bare W(110) versus 4H-SiC(0001), with one OH on each top Si atom, initial uptake of tetrakis(dimethylamido)hafnium with no inhibitor, 10 Pa precursor partial pressure / transition-state theory on rev-vdW-DF2//r2SCAN+rVV10 (no better than guessing on published processes) (remark: this method missed its lab check on sticking probabilities; first steps on ideal surfaces, not a film's selectivity; this approach missed its lab check on selectivity; uptake on W(110) may be too high; uptake on hydroxylated SiC may be too high) / log₁₀(r(W(110))/r(hydroxylated SiC)), T = 150 °C: 1.1 / log₁₀(r(W(110))/r(hydroxylated SiC)), T = 250 °C: 3.1 / log₁₀(r(W(110))/r(hydroxylated SiC)), T = 350 °C: 4.4